Relaxed structures from a DFT study of the reaction O-H* + Ta(NtBu)(NEt2)3 → O-Ta(NtBu)(NEt2)2* + HNEt2 (first ligand exchange) on amorphous HfO2 with 6.7 OH per nm²

They can include metastable forms and reference structures, such as a clean host or a free molecule. Learned potentials proposed many of the starting structures, and made any amorphous part.

A slab (C12H42Hf28N3O63Ta), relaxed in r2SCAN+rVV10 with the first 49 atoms held:
149
Lattice="11.0452 0 0 -0.3012 10.8186 0 0 0 32.5" pbc="T T F"
H 3.936 6.808 6
O 4.147 7.473 6.655
H 0.503 1.544 7.021
H 2.618 3.776 7.005
O 1.034 0.885 7.479
O 1.971 3.436 7.627
H 6.892 8.544 7.691
O 1.544 9.102 7.869
O 9.528 8.735 8.066
Hf 3.057 7.979 8.209
H 4.377 10.627 8.22
O 2.018 6.307 8.3
O 4.565 9.685 8.312
O 6.901 8.257 8.61
Hf -0.088 9.996 8.559
O 10.165 4.413 8.75
Hf 2.333 1.742 8.914
O 4.261 1.958 8.916
Hf 1.026 4.792 8.981
H 6.879 6.044 8.958
O 9.872 0.572 9.287
O 6.962 5.309 9.578
O 7.571 2.533 9.751
Hf 8.725 8.243 9.782
O 1.72 0.124 9.932
Hf 5.617 9.168 10.042
O 1.548 3.061 10.13
Hf 8.717 4.309 10.109
O 3.958 7.954 10.117
Hf 5.618 2.347 10.356
O 9.403 6.454 10.389
O 10.53 9.066 10.431
O 5.564 0.263 10.567
Hf 8.797 1.012 10.78
O 7.66 9.826 10.836
O 0.983 5.385 10.872
O 5.046 4.194 10.951
O 6.887 7.56 10.973
O 9.74 2.813 11.216
Hf 6.206 5.764 11.69
O 1.466 8.172 11.661
Hf 0.733 10.249 11.7
Hf -0.152 6.857 11.828
Hf 0.517 3.438 11.92
O 7.726 4.499 11.956
O 4.279 2.079 12.061
O 6.846 1.814 12.203
Hf 3.387 7.977 12.179
O 5.192 9.052 12.168
O 9.955 0.159 12.261
O 0.98 1.474 12.337
O 4.178 6.116 12.326
Hf 5.157 0.302 12.632
O 10.293 5.038 12.59
O 2.797 10.176 12.555
Hf 7.384 8.701 12.74
Hf 4.032 4.004 12.786
O 9.407 8.094 12.783
O 2.089 3.87 13.151
O 6.74 6.888 13.463
O 6.691 10.462 13.487
Hf 7.493 3.131 13.601
O 5.791 4.258 13.609
O 0.454 9.909 13.726
O 0.391 6.869 13.922
Hf 10.781 1.056 13.983
O -0.082 3.15 14.204
O 8.858 1.721 14.261
O 3.02 8.113 14.259
O 4.443 0.146 14.532
Hf 10.233 5.16 14.575
Hf 10.163 8.594 14.739
O 8.289 4.7 14.804
O 7.944 8.767 14.827
Hf 2.256 10.072 14.752
H 5.83 4.869 14.92
O 3.225 5.231 14.955
Hf 7.909 0.13 15.141
O 1.554 1.228 15.073
O 6.567 1.875 15.081
Hf 1.839 3.302 15.133
O 3.901 2.878 15.209
Hf 7.43 6.704 15.365
Hf 1.934 6.797 15.429
O 9.626 10.518 15.395
O 9.464 6.842 15.606
O 0.759 5.025 15.807
O 5.892 5.325 15.841
O 0.989 8.627 15.846
Hf 4.92 1.367 16.06
Hf 4.15 4.719 16.713
O 6.234 10.731 16.713
O 3.098 10.754 16.707
O 6.641 7.674 16.932
H 6.127 9.803 16.994
O 2.411 3.514 17.188
O 2.901 6.411 17.214
H 2.763 0.097 17.411
O 5.1 2.895 17.547
H 6.073 7.16 17.523
H 1.799 4.021 17.738
H 9.828 7.62 18.11
H 5.812 2.966 18.186
H 10.444 5.974 18.241
H 0.488 9.207 18.235
H 2.215 9.107 18.344
O 4.858 5.679 18.453
H 4.635 8.579 18.718
C 10.018 6.805 18.81
C 1.3 9.006 18.946
H 5.402 5.286 19.139
H 0.843 2.986 19.236
H 9.051 6.494 19.218
Ta 2.916 6.578 19.266
N 1.233 7.633 19.426
H 6.833 9.385 19.36
H 1.656 0.251 19.61
H 3.311 2.615 19.554
H 6.762 7.671 19.766
C 4.837 8.672 19.8
C -0.074 7.228 19.921
C 6.348 8.652 20.007
C 1.314 10.065 20.045
N 2.404 5.088 20.09
H 4.449 9.668 20.072
C 0.746 3.305 20.276
H -0.05 4.049 20.34
N 4.116 7.611 20.49
H 10.516 8.045 20.498
C 3.19 2.857 20.612
H 0.074 6.398 20.615
H 2.179 9.935 20.696
H 0.413 10.017 20.66
C 2.067 3.885 20.8
H 0.453 2.43 20.863
H 4.133 3.265 20.986
H 6.605 8.89 21.041
H 2.971 1.938 21.163
C 4.347 7.501 21.918
H 5.41 7.302 22.123
C 1.914 4.209 22.292
H 3.796 6.628 22.269
H 1.146 4.972 22.438
H 4.434 9.626 22.407
H 2.837 8.893 22.605
H 2.855 4.589 22.694
C 3.908 8.722 22.722
H 1.633 3.317 22.857
H 4.119 8.571 23.783

A slab (C12H42Hf28N3O63Ta), relaxed in r2SCAN+rVV10 with the first 49 atoms held:
149
Lattice="11.0452 0 0 -0.3012 10.8186 0 0 0 32.5" pbc="T T F"
H 3.936 6.808 6
O 4.146 7.474 6.655
H 0.503 1.544 7.021
H 2.618 3.776 7.006
O 1.034 0.885 7.479
O 1.971 3.436 7.627
H 6.892 8.544 7.691
O 1.544 9.102 7.87
O 9.528 8.735 8.066
Hf 3.057 7.979 8.209
H 4.377 10.627 8.22
O 2.018 6.307 8.3
O 4.565 9.685 8.312
O 6.901 8.256 8.61
Hf -0.088 9.996 8.558
O 10.165 4.413 8.75
Hf 2.333 1.742 8.914
O 4.261 1.958 8.916
Hf 1.026 4.792 8.981
H 6.879 6.044 8.958
O 9.872 0.572 9.287
O 6.962 5.309 9.578
O 7.57 2.533 9.751
Hf 8.725 8.243 9.782
O 1.72 0.124 9.932
Hf 5.617 9.168 10.042
O 1.548 3.061 10.13
Hf 8.717 4.309 10.109
O 3.958 7.954 10.117
Hf 5.618 2.347 10.356
O 9.403 6.454 10.39
O 10.53 9.066 10.431
O 5.564 0.263 10.567
Hf 8.797 1.012 10.78
O 7.66 9.826 10.836
O 0.983 5.385 10.872
O 5.046 4.194 10.951
O 6.887 7.56 10.973
O 9.74 2.813 11.216
Hf 6.206 5.764 11.69
O 1.466 8.172 11.661
Hf 0.732 10.249 11.7
Hf -0.152 6.857 11.828
Hf 0.517 3.438 11.92
O 7.726 4.499 11.956
O 4.279 2.08 12.061
O 6.846 1.814 12.203
Hf 3.387 7.977 12.179
O 5.192 9.052 12.168
O 9.965 0.154 12.255
O 0.984 1.476 12.341
O 4.177 6.114 12.334
O 2.797 10.172 12.548
Hf 5.154 0.302 12.641
O 10.298 5.04 12.6
Hf 7.39 8.704 12.742
Hf 4.033 3.997 12.788
O 9.416 8.09 12.794
O 2.086 3.876 13.148
O 6.748 6.89 13.469
O 6.692 10.458 13.494
Hf 7.481 3.13 13.606
O 5.784 4.273 13.627
O 0.46 9.9 13.732
O 0.408 6.865 13.92
Hf 10.785 1.056 13.983
O 8.861 1.724 14.225
O -0.076 3.151 14.219
O 3.029 8.11 14.245
O 4.418 0.18 14.522
Hf 10.231 5.152 14.585
O 8.284 4.708 14.801
Hf 10.171 8.598 14.753
O 7.957 8.767 14.829
Hf 2.267 10.091 14.756
H 5.82 4.918 14.933
O 3.211 5.192 14.985
Hf 7.92 0.144 15.141
O 1.563 1.218 15.074
O 6.574 1.874 15.092
Hf 1.849 3.298 15.134
O 3.893 2.856 15.221
Hf 7.439 6.715 15.368
Hf 1.944 6.798 15.367
O 9.634 10.521 15.386
O 9.473 6.843 15.618
O 0.76 5.045 15.82
O 5.887 5.357 15.867
O 1.007 8.6 15.872
Hf 4.957 1.331 16.125
H 8.494 2.718 16.749
Hf 4.194 4.564 16.706
O 3.129 10.675 16.704
O 6.225 10.671 16.67
O 6.653 7.735 16.927
H 6.143 9.733 16.939
H 10.209 2.524 17.183
O 2.333 3.555 17.225
O 3.062 6.422 17.158
C 9.179 2.401 17.539
O 5.047 2.812 17.52
H 6.067 7.243 17.509
H 2.541 10.719 17.463
H 1.66 4.156 17.566
H 8.414 5.022 17.708
H 9.029 1.339 17.758
H 3 6.857 18.01
H 10.145 4.912 18.079
C 9.14 4.721 18.468
O 4.92 4.952 18.653
C 8.929 3.238 18.802
H 7.581 0.163 19.044
N 7.573 3.06 19.235
H 4.966 5.68 19.275
H 3.33 0.523 19.438
Ta 5.811 3.108 19.417
H 8.979 5.339 19.354
H 10.939 2.956 19.58
H 5.018 10.039 19.568
H 3.394 2.249 19.677
C 9.904 2.806 19.903
N 5.228 1.269 19.951
C 3.779 1.297 20.085
H 9.767 1.75 20.138
C 6.997 10.718 20.062
C 5.494 10.785 20.233
H 7.349 9.706 20.273
H 7.795 0.594 20.74
H 9.735 3.387 20.812
H 4.276 6.62 20.816
H 3.514 4.239 20.944
N 5.593 4.124 21.171
H 5.242 10.479 21.259
C 3.252 1.128 21.507
H 2.171 1.281 21.533
C 4.294 4.585 21.634
H 7.591 4.253 21.725
C 4.17 6.105 21.777
H 3.455 0.128 21.891
H 3.725 1.85 22.172
C 6.617 4.159 22.21
H 3.194 6.377 22.186
H 4.936 6.506 22.442
H 6.805 2.027 22.501
H 4.045 4.133 22.606
H 6.491 5.053 22.837
C 6.619 2.919 23.101
H 5.659 2.789 23.607
H 7.393 2.991 23.87

A slab (C12H42Hf28N3O63Ta), relaxed in r2SCAN+rVV10 with the first 49 atoms held:
149
Lattice="11.0452 0 0 -0.3012 10.8186 0 0 0 32.5" pbc="T T F"
H 3.936 6.808 6
O 4.147 7.473 6.655
H 0.503 1.544 7.021
H 2.618 3.776 7.005
O 1.034 0.885 7.479
O 1.971 3.436 7.627
H 6.892 8.544 7.691
O 1.544 9.102 7.869
O 9.528 8.735 8.066
Hf 3.057 7.979 8.209
H 4.377 10.627 8.22
O 2.018 6.307 8.3
O 4.565 9.685 8.312
O 6.901 8.257 8.61
Hf -0.088 9.996 8.559
O 10.165 4.413 8.75
Hf 2.333 1.742 8.914
O 4.261 1.958 8.916
Hf 1.026 4.792 8.981
H 6.879 6.044 8.958
O 9.872 0.572 9.287
O 6.962 5.309 9.578
O 7.571 2.533 9.751
Hf 8.725 8.243 9.782
O 1.72 0.124 9.932
Hf 5.617 9.168 10.042
O 1.548 3.061 10.13
Hf 8.717 4.309 10.109
O 3.958 7.954 10.117
Hf 5.618 2.347 10.356
O 9.403 6.454 10.389
O 10.53 9.066 10.431
O 5.564 0.263 10.567
Hf 8.797 1.012 10.78
O 7.66 9.826 10.836
O 0.983 5.385 10.872
O 5.046 4.194 10.951
O 6.887 7.56 10.973
O 9.74 2.813 11.216
Hf 6.206 5.764 11.69
O 1.466 8.172 11.661
Hf 0.733 10.249 11.7
Hf -0.152 6.857 11.828
Hf 0.517 3.438 11.92
O 7.726 4.499 11.956
O 4.279 2.079 12.061
O 6.846 1.814 12.203
Hf 3.387 7.977 12.179
O 5.192 9.052 12.168
O 9.95 0.16 12.267
O 0.976 1.47 12.341
O 4.185 6.121 12.324
Hf 5.153 0.304 12.636
O 10.3 5.036 12.596
O 2.798 10.178 12.556
Hf 7.392 8.709 12.742
Hf 4.025 4.007 12.793
O 9.402 8.099 12.801
O 2.08 3.846 13.127
O 6.76 6.884 13.464
O 6.699 10.465 13.493
Hf 7.507 3.133 13.586
O 5.807 4.26 13.575
O 0.458 9.907 13.731
O 0.375 6.884 13.923
Hf 10.791 1.055 13.99
O -0.075 3.158 14.226
O 8.868 1.728 14.267
O 3.056 8.119 14.261
O 4.46 0.125 14.541
Hf 10.265 5.181 14.581
O 8.298 4.74 14.775
H 5.812 4.886 14.819
Hf 10.19 8.581 14.76
Hf 2.268 10.065 14.758
O 3.242 5.174 14.863
O 7.917 8.754 14.861
Hf 7.918 0.147 15.144
O 1.568 1.224 15.079
O 6.569 1.892 15.07
O 3.905 2.857 15.141
Hf 1.861 3.297 15.113
Hf 7.44 6.688 15.342
O 9.625 10.512 15.39
Hf 2.027 6.794 15.47
O 5.876 5.352 15.742
O 9.465 6.842 15.661
O 0.799 5.054 15.806
O 1.01 8.619 15.855
Hf 4.919 1.392 16.05
Hf 4.152 4.771 16.669
O 3.139 10.713 16.71
O 6.59 0.014 16.773
H 5.624 7.812 16.828
H 8.79 3.648 16.943
O 6.524 7.525 17.039
O 3.116 6.411 17.091
O 2.381 3.597 17.192
H 6.198 9.978 17.214
H 10.35 2.871 17.324
H 1.699 4.216 17.487
H 2.533 10.759 17.455
O 4.97 2.862 17.551
C 9.347 3.094 17.702
H 8.829 2.145 17.871
H 5.922 6.342 17.916
H 9.674 5.81 18.018
O 5.465 5.537 18.357
H 5.082 2.774 18.522
H 0.147 5.061 18.506
C 10.153 5.22 18.801
C 9.426 3.888 19.013
H 2.904 2.551 19.425
N 8.093 4.163 19.477
H 6.894 1.523 19.61
H 0.133 2.831 19.725
H 10.146 5.8 19.726
Ta 6.422 4.629 19.817
H 5.616 8.11 19.903
C 10.165 3.055 20.066
H 9.643 2.112 20.24
H 5.445 0.8 20.286
N 5.521 2.907 20.334
H 3.328 1.145 20.416
C 6.181 1.6 20.435
C 3.108 2.214 20.444
H 2.2 2.344 21.037
H 10.223 3.599 21.012
H 4.475 6.204 20.994
C 5.408 8.124 20.975
C 4.253 3.005 21.069
H 3.958 4.062 21.108
H 4.468 8.657 21.137
N 6.533 5.917 21.3
C 5.309 6.699 21.509
H 6.202 8.684 21.471
H 8.559 5.933 21.724
H 7.4 0.418 21.772
C 6.909 1.393 21.756
H 7.671 2.165 21.883
H 4.397 2.7 22.114
C 7.628 6.234 22.207
H 7.683 7.319 22.36
H 6.226 1.436 22.608
H 5.04 6.702 22.573
H 7.509 4.446 23.41
C 7.497 5.529 23.552
H 6.565 5.794 24.055
H 8.323 5.801 24.213

A slab (C12H42Hf28N3O63Ta), relaxed in r2SCAN+rVV10 with the first 49 atoms held:
149
Lattice="11.0452 0 0 -0.3012 10.8186 0 0 0 32.5" pbc="T T F"
H 3.936 6.808 6
O 4.147 7.473 6.655
H 0.503 1.544 7.021
H 2.618 3.776 7.005
O 1.034 0.885 7.479
O 1.971 3.436 7.627
H 6.892 8.544 7.691
O 1.544 9.102 7.869
O 9.528 8.735 8.066
Hf 3.057 7.979 8.209
H 4.377 10.627 8.22
O 2.018 6.307 8.3
O 4.565 9.685 8.312
O 6.901 8.257 8.61
Hf -0.088 9.996 8.559
O 10.165 4.413 8.75
Hf 2.333 1.742 8.914
O 4.261 1.958 8.916
Hf 1.026 4.792 8.981
H 6.879 6.044 8.958
O 9.872 0.572 9.287
O 6.962 5.309 9.578
O 7.571 2.533 9.751
Hf 8.725 8.243 9.782
O 1.72 0.124 9.932
Hf 5.617 9.168 10.042
O 1.548 3.061 10.13
Hf 8.717 4.309 10.109
O 3.958 7.954 10.117
Hf 5.618 2.347 10.356
O 9.403 6.454 10.389
O 10.53 9.066 10.431
O 5.564 0.263 10.567
Hf 8.797 1.012 10.78
O 7.66 9.826 10.836
O 0.983 5.385 10.872
O 5.046 4.194 10.951
O 6.887 7.56 10.973
O 9.74 2.813 11.216
Hf 6.206 5.764 11.69
O 1.466 8.172 11.661
Hf 0.733 10.249 11.7
Hf -0.152 6.857 11.828
Hf 0.517 3.438 11.92
O 7.726 4.499 11.956
O 4.279 2.079 12.061
O 6.846 1.814 12.203
Hf 3.387 7.977 12.179
O 5.192 9.052 12.168
O 9.96 0.164 12.263
O 0.982 1.479 12.342
O 4.171 6.112 12.328
O 2.796 10.177 12.548
Hf 5.152 0.299 12.635
O 10.3 5.037 12.597
Hf 7.384 8.699 12.744
Hf 4.027 4.002 12.771
O 9.409 8.091 12.791
O 2.087 3.879 13.161
O 6.731 6.89 13.465
O 6.691 10.461 13.488
Hf 7.481 3.126 13.609
O 5.776 4.251 13.606
O 0.454 9.904 13.73
O 0.397 6.869 13.917
Hf 10.792 1.063 13.992
O -0.068 3.154 14.234
O 3.023 8.109 14.243
O 8.863 1.728 14.255
O 4.43 0.149 14.531
Hf 10.229 5.151 14.581
O 8.279 4.712 14.779
Hf 10.16 8.595 14.751
O 7.945 8.764 14.833
Hf 2.253 10.084 14.76
H 5.798 4.88 14.912
O 3.211 5.197 15.018
Hf 7.917 0.133 15.139
O 1.575 1.224 15.074
O 6.57 1.873 15.102
Hf 1.867 3.322 15.159
O 3.906 2.857 15.271
Hf 7.425 6.695 15.368
Hf 1.935 6.8 15.373
O 9.632 10.52 15.393
O 9.464 6.838 15.611
O 0.755 5.053 15.82
O 5.885 5.313 15.838
O 0.998 8.614 15.863
Hf 4.934 1.325 16.093
O 3.118 10.671 16.712
O 6.242 10.687 16.693
Hf 4.202 4.648 16.788
O 6.664 7.65 16.962
H 6.152 9.76 16.987
H 8.344 4.037 17.229
O 2.971 6.441 17.177
O 2.34 3.602 17.252
H 2.506 10.743 17.45
H 9.995 3.442 17.526
O 4.976 2.762 17.613
H 1.663 4.21 17.576
H 6.119 7.123 17.562
C 9.004 3.585 17.973
H 3.156 6.946 17.971
H 8.596 2.601 18.226
H 9.038 6.367 18.195
H 10.67 5.727 18.423
O 5.016 5.416 18.487
H 5.206 2.754 18.57
C 9.685 5.829 18.889
H 6.63 0.996 19.084
C 9.09 4.458 19.233
H 5.119 0.38 19.768
N 7.771 4.635 19.775
H 9.783 6.431 19.795
H -0.053 3.624 19.884
H 4.478 8.088 19.852
C 6.128 0.726 20.014
Ta 6.017 4.881 20.003
H 3.369 3.667 20.106
C 9.979 3.763 20.272
H 3.529 1.952 20.366
H 6.366 10.698 20.445
H 9.572 2.782 20.527
N 5.329 3.047 20.493
C 3.884 2.926 20.731
C 4.185 8.114 20.905
C 6.109 1.903 20.981
H 3.14 8.426 20.974
H 3.708 6.028 21.054
H 7.13 2.243 21.153
H 10.032 4.361 21.184
N 5.76 6.247 21.418
H 4.792 8.875 21.398
C 4.389 6.742 21.54
H 7.706 6.749 21.919
H 5.718 1.578 21.953
C 3.467 3.115 22.186
H 2.379 3.07 22.277
C 6.708 6.834 22.354
H 6.503 7.906 22.472
H 3.808 4.082 22.56
H 4.081 6.763 22.595
H 3.886 2.341 22.83
H 6.968 5.103 23.614
C 6.687 6.153 23.718
H 5.695 6.194 24.171
H 7.388 6.633 24.404
